Calculations on the reaction Ge2H6(g) → GeH3* + GeH3* (dissociative adsorption) at the two atoms of one dimer (bare Si and bare Si) on H-terminated Si(001)-(2×1) apart from the reaction site, with one C atom in the nearest equivalent top-layer site not bonded to the reaction site (2.36 nm² cell) with HSE06-D3(BJ)//r2SCAN+rVV10 (remark: r2SCAN+rVV10 missed its lab check on barriers; a lower path may exist; other bonds change too; the product isn't quite the equation's) yield a reverse barrier height Eb,rev of 1.52 eV.
Calculations on the etch step (*Ge)2(*GeH)SiF + HF(g) + H2O(g) → (*Ge)(*GeH)SiF2 + *GeH + H2O(g) (HF breaking the Si-Ge back bond, with H2O as the proton's relay; Ge in place of three of the site's Si neighbours) on Si(100)(2×1)-H, one H atop each dimer atom (1.18 nm² cell) with rev-vdW-DF2//r2SCAN+rVV10 (remark: r2SCAN+rVV10 missed its lab check on barriers; a higher saddle may lie on the way; the saddle covers only a later part of the step; the saddle covers only part of the step) yield a reverse barrier from the adsorbed products of 1.16 eV.
With r2SCAN+rVV10, we obtain for oxygen vacancy (V_O) in the vicinity of the SiO2/Si(001) interface (0.0 Å into the Si from interface 1, total charge 0, reaction: Si-Si + HF → Si-F + H-Si) (remark: one path at one site in one model; an end point may not be fully relaxed; more than one step, with one saddle converged; the path dips below its end; not checked against measurements) a back-reaction barrier, Eb,rev of 1.59 eV.
With HSE06-D3(BJ)//r2SCAN+rVV10, we obtain for the etch step Cl2(g) → Cl (on 1 Hf and 1 O) + Cl (on 1 Hf) (Cl2 breaking its Cl-Cl bond) on clean (-111)-oriented slab of monoclinic HfO2 (1.31 nm² cell) (remark: not checked against measurements; a higher saddle may lie on the way; the saddle covers only a later part of the step; the saddle covers only part of the step) a transition-state energy relative to the final state, ETS − EFS of 0.46 eV.
With RPBE//r2SCAN+rVV10, we obtain for the etch step (*O)HfF3 + HF(g) + H2O(g) → *OH + HfF4(g) + H2O(g) (HF breaking the last Hf-O back bond, with H2O as the proton's relay; once the site has reacted with 2 HF; Hf in place of the reacting Si atom; the site also has a dative bond to *OH) on (101) surface of α-cristobalite SiO2 with a single-silanol density of 4.9 nm⁻² (1.63 nm² cell) (remark: r2SCAN+rVV10 missed its lab check on barriers; a barrierless path may exist; a higher saddle may lie on the way; the reference surface relaxed to a lower form; the saddle covers only a later part of the step; the saddle covers only part of the step) a backward barrier from a reaction intermediate of 0.74 eV.
Calculations on V_O near the a-Al2O3/a-InGa3Zn2O8 interface (5.1 Å into the amorphous Al2O3 from interface 2, total charge +2, reaction: H in the O vacancy + H on a nearby anion → the vacancy + H2) with HSE (remark: one path at one site in one model; the H2 is bound to the site; not checked against measurements) yield a back-reaction barrier, Eb,rev of 0.07 eV.
With RPBE, we obtain for an N dangling bond (backed by three Ga) near the interface of Al2O3 on Al0.25Ga0.75N(0001) (1.0 Å into the Al0.25Ga0.75N from interface 2, the N face, (000-1), of Al0.25Ga0.75N against Al2O3, total charge 0, reaction: N• + H2 → N-H + H) (remark: one path at one site in one model; a doubtful saddle; no saddle lies above both ends; not checked against measurements) a back-reaction barrier, Eb,rev of 0.57 eV.
Calculations on V_O near the a-Al2O3/a-InGaZn4O7 interface (1.3 Å into the amorphous Al2O3 from interface 2, total charge +2, reaction: H in the O vacancy + H on a nearby anion → the vacancy + H2) with HISS (remark: one path at one site in one model; may include a change elsewhere in the stack; not checked against measurements) yield a back-reaction barrier, Eb,rev of 1.20 eV.
With r2SCAN+rVV10, we obtain for the etch step *MgBr + HBr(g) → *MgBr-Br + H (on 1 O) (HBr splitting its H-Br bond; once the site has reacted with 1 HBr) on unpassivated MgO(100) surface (1.41 nm² cell) (remark: not checked against measurements; a barrierless path may exist; a lower path may exist; the product isn't quite the equation's) a backward barrier from a reaction intermediate of 0.91 eV.
With RPBE, we obtain for a near-interface Si dangling bond backed by three O, SiO2 on Si0.75Ge0.25(110) strained to Si (4.3 Å into the amorphous SiO2 from interface 2, total charge 0, reaction: Si• + NH3 → Si-NH2 + H) (remark: one path at one site in one model; the bonds that change differ from those named; an end point may not be fully relaxed; the products have a lower arrangement; not checked against measurements) a back-reaction barrier, Eb,rev of 0.15 eV.
Calculations on a regular In-O bond near the interface of amorphous SiO2 on amorphous InGaZnO4 (model 2) (0.4 Å into the amorphous SiO2 from interface 1, total charge 0, reaction: In-O + H2O → In-OH + H-O) with r2SCAN+rVV10 (remark: one path at one site in one model; the bonds that change differ from those named; an end point may not be fully relaxed; the path dips below its end; not checked against measurements) yield a back-reaction barrier, Eb,rev of 0.12 eV.
Calculations on a C DB (C3≡C•, central C on a top-layer Si site) near the SiO2/4H-SiC interface (polar faces, model 4) (0.9 Å into the 4H-SiC from interface 1, the Si face, (0001), of 4H-SiC against SiO2, total charge +1, reaction: C-H → bare C + H in a nearby bond) with HSE (remark: one path at one site in one model; the bonds that change differ from those named; more than one step, with one saddle converged; this method missed its lab check) yield a back-reaction barrier, Eb,rev of 0.17 eV.